According to LAK with a full core hole on r2SCAN geometries, the O atom (of those within 4 Å) whose 1s level changes most at an O vacancy (charge 0) in a-GaZnO (Ga:Zn = 1:5) (remark: such values missed their lab check; a learned potential made the glass; some sites include a lasting rearrangement of the glass) has a shift of the onset of the O K-edge absorption (relative to the same atom without the defect, highest of 28 sites) of -0.05 eV, a scatter (1σ) of the shift of the onset of the O K-edge absorption (over 28 sites) of 0.18 eV, a shift of the onset of the O K-edge absorption (relative to the same atom without the defect, mean over the 8 sites where it's bonded to 1 Ga and 2 Zn) of -0.33 eV, a shift of the onset of the O K-edge absorption (relative to the same atom without the defect, mean over the 6 sites where it's bonded to 1 Ga and 3 Zn) of -0.34 eV, a shift of the onset of the O K-edge absorption (relative to the same atom without the defect, mean over the 3 sites where it's bonded to 3 Zn) of -0.31 eV and a shift of the onset of the O K-edge absorption (relative to the same atom without the defect, mean over the 9 sites where it's bonded to 4 Zn) of -0.17 eV.
At the r2SCAN with half a core hole level, an O atom (neighbours Ga at 2.05 Å (which has 5 O), In at 2.16 Å (5 O), In at 2.21 Å (4 O), In at 2.23 Å (5 O); 2.44 Å from the defect) at an O vacancy (charge 0; the missing O was bonded to 2 In and 1 Ga; nearest metals In at 2.4 Å, In at 2.5 Å, Ga at 3.1 Å, Ga at 3.4 Å and In at 3.5 Å) in amorphous InGaZnO4 of low density (5.24 g/cm³) (remark: such values missed their lab check; a learned potential made the glass) shows a shift of the onset of the O K-edge absorption (relative to the same atom without the defect) of -0.28 eV and a shift of the centroid of the O K-edge absorption (relative to the same atom without the defect) of -0.19 eV.
At the r2SCAN with half a core hole level, an O atom (neighbours Zn at 1.90 Å (which has 4 O), Zn at 1.97 Å (4 O), Zn at 2.01 Å (4 O), In at 2.07 Å (5 O); 2.3 Å from the defect) at an O vacancy (charge +2; the missing O was bonded to 2 In and 2 Zn; nearest metals In at 2.2 Å, Zn at 2.3 Å, Zn at 2.5 Å, In at 2.7 Å and Zn at 2.9 Å) in amorphous In-Zn oxide (In:Zn = 1:1) (remark: such values missed their lab check; a learned potential made the glass; includes a lasting rearrangement of the glass) shows a shift of the onset of the O K-edge absorption (relative to the same atom without the defect) of 0.54 eV and a shift of the centroid of the O K-edge absorption (relative to the same atom without the defect) of -0.05 eV.
At the r2SCAN with half a core hole level, an O atom (neighbours Ga at 1.89 Å (which has 4 O), Ga at 1.91 Å (4 O), Ga at 1.96 Å (5 O); 2.47 Å from the defect) at an O vacancy (charge +2; the missing O was bonded to 3 Ga; nearest metals Ga at 2.2 Å, Ga at 2.2 Å, Ga at 2.8 Å, Ga at 3.3 Å and Zn at 3.4 Å) in a-GaZnO (Ga:Zn = 2:1) (remark: such values missed their lab check; a learned potential made the glass; includes a lasting rearrangement of the glass) shows a shift of the onset of the O K-edge absorption (relative to the same atom without the defect) of -0.20 eV and a shift of the centroid of the O K-edge absorption (relative to the same atom without the defect) of -0.19 eV.
At the r2SCAN with a full core hole level, an O atom (neighbours In at 2.17 Å (which has 6 O), In at 2.18 Å (4 O), In at 2.21 Å (6 O), In at 2.25 Å (5 O); 2.41 Å from the defect) at an O vacancy (charge 0; the missing O was bonded to 4 In; nearest metals In at 1.9 Å, In at 1.9 Å, In at 2.3 Å, In at 2.4 Å and In at 3.8 Å) in a-InZnO (In:Zn = 5:1) (remark: such values missed their lab check; a learned potential made the glass; it may ionize in a larger cell) shows a shift of the onset of the O K-edge absorption (relative to the same atom without the defect) of -0.47 eV and a shift of the centroid of the O K-edge absorption (relative to the same atom without the defect) of -0.22 eV.
At the r2SCAN with a full core hole level, an O atom (neighbours Ga at 1.89 Å (which has 5 O), Zn at 2.07 Å (3 O), Zn at 2.07 Å (4 O), Zn at 2.12 Å (5 O), Zn at 2.32 Å (4 O); 3.16 Å from the defect) at an O vacancy (charge 0; the missing O was bonded to 1 Ga and 3 Zn; nearest metals Zn at 1.2 Å, Ga at 1.9 Å, Zn at 2.3 Å, Zn at 2.6 Å and Zn at 3.6 Å) in amorphous multicomponent oxide with In, Ga and Zn cations in a mole ratio of 2:1:2 (remark: such values missed their lab check; a learned potential made the glass) shows a shift of the onset of the O K-edge absorption (relative to the same atom without the defect) of -0.09 eV and a shift of the centroid of the O K-edge absorption (relative to the same atom without the defect) of -0.11 eV.
According to r2SCAN with a full core hole, an O atom (neighbours Ga at 2.00 Å (which has 5 O), Zn at 2.01 Å (4 O), In at 2.06 Å (4 O), Zn at 2.06 Å (4 O); 1.72 Å from the defect) at an O vacancy (charge +2; the missing O was bonded to 2 In and 2 Zn; nearest metals Zn at 2.2 Å, In at 2.2 Å, Zn at 2.6 Å, In at 2.6 Å and Ga at 3.3 Å) in amorphous multicomponent oxide with In, Ga and Zn cations in a mole ratio of 5:1:6 (remark: such values missed their lab check; a learned potential made the glass) has a shift of the onset of the O K-edge absorption (relative to the same atom without the defect) of -0.62 eV and a shift of the centroid of the O K-edge absorption (relative to the same atom without the defect) of -0.62 eV.
According to r2SCAN with a full core hole, an O atom (neighbours Ga at 1.84 Å (which has 4 O), Ga at 1.84 Å (4 O), In at 2.16 Å (6 O); 3.86 Å from the defect) at an O vacancy (charge 0; the missing O was bonded to 1 In and 2 Ga; nearest metals Ga at 1.4 Å, In at 1.9 Å, Ga at 2.2 Å, In at 3.6 Å and Ga at 3.7 Å) in a-InGaO (In:Ga = 1:1) (remark: such values missed their lab check; a learned potential made the glass) has a shift of the onset of the O K-edge absorption (relative to the same atom without the defect) of 0.45 eV and a shift of the centroid of the O K-edge absorption (relative to the same atom without the defect) of 0.14 eV.